Co [Fm-3m], (110) surface, 5.0 Å film / PBE / net spin moment: 1.74 Bohr magnetons per atom
rhombohedral Fe3Co2(0001) surface [R-3m], 8.2 Å thick / LDA / net spin moment: 2.19 Bohr magnetons per atom
MgMnGe [P4/nmm], (100) surface, 3.9 Å film / vdW-DF-C09 / net spin moment: 1.10 Bohr magnetons per atom
hexagonal RhCo(10-10) surface [P63/mmc], 4.5 Å thick / vdW-DF2 / net spin moment: 1.27 Bohr magnetons per atom
orthorhombic CoCuO4 [Cmmm] / PBE / net spin moment: 0.32 Bohr magnetons per atom
tetragonal CoAu [P4/mmm] / PBE / net spin moment: 0.88 Bohr magnetons per atom
beta-FeB(001) surface [Pnma], 9.9 Å thick / rev-vdW-DF2 / net spin moment: 0.76 Bohr magnetons per atom
MnPdGe, (10-10) film, about 10 Å thick / PBEsol / net spin moment: 1.18 Bohr magnetons per atom
orthorhombic MnCoPtNi(110) surface [Pmm2], 6.4 Å thick / PBEsol / net spin moment: 1.63 Bohr magnetons per atom
Ni2Ag3, (100) slab, around 8 angstroms thick, outermost silver swapped out for gold / PBEsol / net spin moment: 0.11 Bohr magnetons per atom
Ni [Fm-3m] / AM05 / net spin moment: 0.65 Bohr magnetons per atom [measured: saturation moment per atom = 0.61 μB (fcc, 0 K)]
monoclinic VCrP2Se8 [C2], freestanding sheet, 2L / LDA / net spin moment: 0.39 Bohr magnetons per atom
fct FePt(110) surface, 5.7 Å thick / PBEsol / net spin moment: 1.72 Bohr magnetons per atom
tetragonal CoNiIn2(110) surface [P4/mmm], 6.6 Å thick / PBEsol / net spin moment: 0.14 Bohr magnetons per atom
α′-CoFe(110) surface, 5.9 Å thick / PBEsol / net spin moment: 2.22 Bohr magnetons per atom
tetragonal NiPdMn2 [I4/mmm] / PBE (remark: not the ground state) / net spin moment: 2.18 Bohr magnetons per atom